Calculated properties

- Mo((CH3)3CN)(N(CH3)2) adsorbed on Si-terminated hexagonal MoSi2(10-11): rev-vdW-DF2 d(Mo_ads–Si_surf), shortest 2.39 angstrom, minimum Mo(ads)-Mo(surf) bond distance 2.59 angstrom, d(N_ads–Si_surf), shortest 1.81 angstrom, d(N_ads–Mo_surf), shortest 2.26 angstrom, Mo–C bond length in the adsorbate 2.61 angstrom, longest carbon-carbon bond length in the adsorbate 1.54 angstrom